Computed values

According to PBEsol+U, 2H-YCuO2 [P63/mmc] (-0.8% uniaxial strain along [0001]) has a mean atomic volume of 14.9 A^3/atom.